Simulation summary

| formula | space group | system | method | result |
|---|---|---|---|---|
| CaLaPt4In2 | P-6m2 | (11-20) surface, 6.9 Å film | r²SCAN | mean distance to the nearest neighbour 2.770 Å; distance between the film's outermost nuclei 4.784 Å; shortest distance between two atoms 2.697 Å |
| BaPbI | R-3m | sheet, 1 layer | r2SCAN+D3(BJ) | mean distance to the nearest neighbour 3.320 Å; height between the outermost atoms 9.210 Å; lattice constant a 4.940 Å |
| SiP | R3m | sheet, 2 layers | HSE06+D3 | mean distance to the nearest neighbour 2.253 Å; height between the outermost atoms 12.19 Å; mean spacing of the layers 7.828 Å |
| Fe4Pt4Ni | I4/mmm, tetragonal | (100) surface plane, film thickness 8.1 Å | GGA-PBEsol | mean distance to the nearest neighbour 2.540 Å; distance between the film's outermost nuclei 6.627 Å; shortest distance between two atoms 2.431 Å |
| CdIn4Sb4S | R3m, rhombohedral | (11-20) surface plane, film thickness 9.1 Å | r²SCAN | mean distance to the nearest neighbour 2.719 Å; distance between the film's outermost nuclei 7.709 Å; shortest distance between two atoms 2.447 Å |
| RbKAg2Te2 | P-3m1 | (11-20) surface, 9.5 Å film | HSE | mean distance to the nearest neighbour 2.929 Å; distance between the film's outermost nuclei 7.541 Å; shortest distance between two atoms 2.627 Å |
| CoPtCu2 | I-4m2, tetragonal | (100) surface plane, film thickness 7.4 Å | r²SCAN | mean distance to the nearest neighbour 2.561 Å; distance between the film's outermost nuclei 5.594 Å; shortest distance between two atoms 2.549 Å |
| CdZn2Te3 | Imm2, orthorhombic | (010) surface plane, film thickness 19.7 Å | HSE | mean distance to the nearest neighbour 2.668 Å; distance between the film's outermost nuclei 18.32 Å; shortest distance between two atoms 2.602 Å |
| Sc3PdO | I4/mcm, tetragonal | (100) surface plane, film thickness 6.0 Å | r²SCAN | mean distance to the nearest neighbour 2.276 Å; distance between the film's outermost nuclei 5.086 Å; shortest distance between two atoms 2.123 Å |
| GdNiAl | P-62m, hexagonal | (10-10) surface plane, film thickness 5.9 Å | GGA-PBEsol | mean distance to the nearest neighbour 2.589 Å; distance between the film's outermost nuclei 4.768 Å; shortest distance between two atoms 2.453 Å |
| K3NbSe2Te2 | Fmm2, orthorhombic | (110) surface plane, film thickness 8.1 Å | HSE | mean distance to the nearest neighbour 2.788 Å; distance between the film's outermost nuclei 7.097 Å; shortest distance between two atoms 2.349 Å |
| InGeTe2 | R-3m, rhombohedral | (11-20) surface plane, film thickness 6.4 Å | r²SCAN | mean distance to the nearest neighbour 2.943 Å; distance between the film's outermost nuclei 4.499 Å; shortest distance between two atoms 2.795 Å |